Computed values

According to r²SCAN+rVV10, a surface Cl atom (bonded to Al; accepting an H bond from O; 0.2 Å below the adsorbate-free surface's top heavy atom) beside the adsorbed product of the step O-H* + SiH(NMe2)3 → O-SiH(NMe2)2* + HNMe2 on chlorinated α-Al2O3(0001), with 5.1 terminal Cl and 5.1 bridging OH per nm² (coverage 0.73 per nm²) (remark: the product may have lower forms) has a bond length Cl-Al of 2.33 Å and a hydrogen-bond length from H to its acceptor (accepted from O) of 1.76 Å.